Simulation summary

hexagonal VSi2 (vanadium disilicide) (P6_222, No. 180), Br trapped at a vacancy of V
functional: DFT-r2SCAN
remark: not checked against measurements; the lowest interstitial has a host atom off its site, which may take a high barrier to reach; in the undisturbed crystal it would dissolve less, bind to vacancies much more strongly and perhaps move faster
base-10 logarithm of the number of vacancies per host atom needed to bind half of the bromine atoms at 100 °C: -53.7
base-10 logarithm of the number of vacancies per host atom needed to bind half of the bromine atoms at 400 °C: -30.0
base-10 logarithm of the number of vacancies per host atom needed to bind half of the bromine atoms at 800 °C: -19.0

cubic Al3Sc (scandium trialuminide) (Pm-3m, No. 221), Br trapped at a vacancy of Al
functional: RPBE on rescaled r2SCAN geometries
remark: not checked against measurements
base-10 logarithm of the number of vacancies per host atom needed to bind half of the bromine atoms at 100 °C: -46.5
base-10 logarithm of the number of vacancies per host atom needed to bind half of the bromine atoms at 400 °C: -25.8
base-10 logarithm of the number of vacancies per host atom needed to bind half of the bromine atoms at 800 °C: -16.2